Q: What does DD-r2SCAN give for the Be–B complex (Be<sub>i</sub>–B<sub>Ga</sub>) in wurtzite gallium nitride (ground-state configuration in each charge state) (remark: not checked against measurements)?
A: The relaxation volume ΔV<sub>rel</sub> of the 0 charge state is 3.5 Å³, the biaxial strain coefficient of the formation energy, (001) plane, tensile strain positive, charge state q = 0 is -189 meV/%, the strain derivative of the defect formation energy for uniaxial stress along [100] (tensile strain positive), charge state 0, minimum over defect orientations is -161 meV/% and the strain sensitivity of the defect formation energy under [100] uniaxial tensile stress, signed maximum over orientations (q = 0) is 131 meV/%.

Q: What does r2SCAN with semicore states give for a Ga atom (bonded to 5 O at 1.86 to 2.33 Å) in non-crystalline In–Ga–Zn oxide with [In]:[Ga]:[Zn] = 2:3:1 (pristine structure from quench run 4) (remark: such values missed their lab check; a learned potential made the glass)?
A: The ⁷¹Ga QCC (C_Q) is -10.0 MHz.

Q: What does optB86b-vdW on r2SCAN geometries give for Be dissolved in orthorhombic zirconium disilicide (space group Cmcm, no. 63) (Δμ<sub>i</sub> ≤ 0 and vacancy E<sub>f</sub> ≥ 0 as the only bounds on the rich limits, no limits from other compounds) (remark: the same calculation in r2SCAN missed its lab check)?
A: The equilibrium activation energy Q for diffusion via Si vacancies in the Zr-rich limit, measured from its lowest-energy site is 1.51 eV and the activation energy for Si-vacancy-mediated diffusion at equilibrium under Si-rich conditions, referenced to the most stable site is 2.51 eV.

Task: estimate the PW6B95-D3(BJ)//ωB97X-D3(BJ) result for a gas-phase CoCl<sub>2</sub> + SiF<sub>2</sub> → Co(SiClF<sub>2</sub>)Cl insertion intermediate (quartet, with both the old and the new bonds) (remark: not checked against measurements).
Answer: enthalpy relative to the separated reactants at 298 K -88.7 kJ mol⁻¹